DFT results

amorphous In-Ga-Zn-O (In:Ga:Zn = 2:1:3), In atom (bonded to 5 O; to 6 O without the defect; 2.35 Å from the defect) at an O vacancy holding one H (charge -1; as H on metal; the missing O was bonded to 2 In and 1 Ga; nearest metals Ga at 2.0 Å, In at 2.4 Å, In at 2.4 Å, Zn at 3.1 Å and Ga at 3.1 Å)
functional: LAK on r²SCAN geometries
remark: such values missed their lab check, which had only other elements; a learned potential made the glass; it may ionize in a larger cell; metals trap two of the electrons, and in HSE06 such forms are almost never as stable as charge +1; includes a lasting rearrangement of the glass
quadrupole coupling C_Q of ¹¹⁵In: -222 MHz

gaseous Pt(OH)(dmap), name: (1-dimethylamino-2-propoxo)(hydroxo)platinum
functional: ωB97M-V//ωB97X-D3(BJ)
ground-state spin multiplicity: 1

clean Ge(001) 2×1, reaction Sb(CH3)3(g) → Sb(CH3)2* + CH3* (dissociative adsorption; the two halves go to facing atoms of two dimer rows) at whichever two nearby dimer atoms give the lowest path (bare Ge and bare Ge), 2.56 nm² cell
functional: transition-state theory on HSE06-D3(BJ)//r²SCAN+rVV10
remark: r2SCAN+rVV10 missed its lab check on barriers
log10 of the rate constant of crossing the barrier in s⁻¹ (from the adsorbed state, 300 °C): 2.0
log10 of the rate constant of crossing the barrier in s⁻¹ (from the adsorbed state, 400 °C): 3.5
log10 of the rate constant of crossing the barrier in s⁻¹ (from the adsorbed state, 500 °C): 4.6

alpha-cristobalite SiO₂ (101) surface bearing 4.9 F per square nanometre, ligand transfer F* + CF3COOH → CF3COO* + HF, which hands CF3COO to a top Si atom (originally bonded to 3 O and 1 F), 1.63 nm² cell
functional: r²SCAN+rVV10
remark: not checked against measurements
adsorption energy before reaction (negative if bound): -0.53 eV
reaction energy (from the separated reactants to the separated products): 0.56 eV
reaction energy (from the separated reactants to the adsorbed products, before desorption): 0.60 eV
desorption energy of the gaseous product: -0.04 eV